[optB88-vdW] AgPdZnSi2 (C2) (remark: doubtful: it includes the strain energy of another functional's geometry): E_mix (ref. Pd2ZnSi2 and Ag2ZnSi2, both C2/m) = 5.553 meV per atom
[PET-OMAD-S (machine-learned potential)] Ag3PdZn2Si4 (C2) (remark: doubtful: the cell and its end members may not have kept one structure): E_mix (ref. Pd2ZnSi2 and Ag2ZnSi2, both C2/m) = -1.178 meV per atom